{"compound": "rhombohedral K3CeU3Te8", "space_group": "R-3m", "method": "r2SCAN+rVV10", "nearest neighbours (U–Te) [Å]": 3.13, "nearest neighbours (Ce–Te) [Å]": 3.21, "nearest neighbours (K–Te) [Å]": 3.49}
{"compound": "orthorhombic borazane (NH3BH3)", "space_group": "Cmc21", "method": "r2SCAN+rVV10", "nearest neighbours (N–H) [Å]": 1.02, "nearest neighbours (H–B) [Å]": 1.22}